Calculated properties

Q: What does HSE06@PBE give for BeNaAs in P6₃/mmc?
A: The calculated direct gap Eg,dir is 2.032 eV.

Task: estimate the LDA result for GaAuF₄ in Cmmm.
Answer: calculated direct gap Eg,dir 0.358 eV

Task: estimate the r2SCAN+rVV10 result for ZnPbS2 in P4/nmm (at 2 GPa).
Answer: a-axis length 4.808 Å, c-axis length 7.968 Å, mass per unit volume 6.072 g cm⁻³, mean NN distance 2.585 Å and Pb-site bond length averaged over the 5 nearest neighbours 2.790 Å

Task: estimate the MACE-MPA-0 (machine-learned potential) result for V2Re3CoGa2 in R3m.
Answer: formation energy per atom -0.1 eV atom⁻¹

Q: What does PET-OMAD-S+D3(BJ) (machine-learned potential) give for Zr₃N₂O₃ in Cmc2₁ ((001)-plane biaxial strain: -0.75%)?
A: The strain energy is 1.876 meV per atom and the average in-plane normal stress (+ tensile, − compressive) is -2.845 GPa.

Task: estimate the PBEsol result for α-Ti.
Answer: density of states within about 0.2 eV of the Fermi energy 1.049 states/eV per atom

Task: estimate the PBEsol result for AgHg2N in P4/mmm.
Answer: lowest Γ-point phonon frequency excluding acoustic modes (imaginary reported as negative) -35.10 cm⁻¹

Q: What does Stillinger-Weber (force field) give for Cd₂SSe in R3m (ordering with R3m symmetry, 12% of pairs unlike)?
A: The V/N is 26 A^3/atom.

As measured, W (Im-3m) has a shear modulus of 150 GPa (soft), a Young's modulus of 411 GPa (bcc), a C11 of 523 GPa (bcc, single crystal, 298 K) and a C12 of 198 GPa (bcc).
Task: estimate the PBE result for W.
Answer: density of states within about 0.2 eV of the Fermi energy 0.459 states/eV per atom, mean magnitude of the group velocity on the Fermi surface 8.011 10⁵ m/s, isotropic shear modulus μ (Hill approximation) 150.0 GPa, E_Hill 386.4 GPa, elastic stiffness constant C11 514.2 GPa and elastic stiffness constant C12 199.3 GPa

Task: estimate the PBEsol result for Al₃GaIn₃P₇ in R3m.
Answer: electron band mass 0.14 m_e

Task: estimate the SCAN result for Sn₂RbPCl₆ in P4/mmm ((100)-plane biaxial strain: +2.4%).
Answer: calculated Eg 0.0 eV

Task: estimate the PBE result for In₂Cd₃SiO₈ in Cm ((100)-plane biaxial strain: +2%).
Answer: V/N 14 A^3/atom

Q: What does Stillinger-Weber (force field) give for a sheet of WS2 (on the lattice of WSe2) (remark: without LO-TO splitting)?
A: The highest Γ-point phonon frequency is 486 cm⁻¹.

Q: What does PBEsol give for Cd2TiSnO6 in R3 (-1.6% biaxial strain in the (0001) plane)?
A: The strain energy is 7.082 meV per atom and the average in-plane normal stress (+ tensile, − compressive) is -5.119 GPa.

Q: What does HSEsol give for Sn₃SiO₈ in Pmmm?
A: The calculated Eg is 2.5 eV.

Q: What does HSEsol give for Na4TiP2O9 in Cmme (+2% uniaxial strain along [001], other dimensions held)?
A: The calculated direct gap Eg,dir is 4.538 eV.